First-principles data

CoMgGe (space group Imma, no. 74) by DFT (r2SCAN) => maximum local moment m_max 1.00 μB, volume magnetization μ_0M 0.25 T, absolute value of the spin polarization at E_F 24 %, energetic preference for ferromagnetism over the lowest-lying alternative ordering 4.4 meV per magnetic atom